Q: What does r2SCAN+rVV10 give for InMe3 adsorbed on β-Si3N4(0001) with 6.0 Si-H and 6.0 NH per nm² (coverage 0.67 per nm², intact)?
A: The shortest In(adsorbate)-N(surface) bond length is 2.65 angstrom and the largest change in In-C bond length on adsorption is 0.018 angstrom.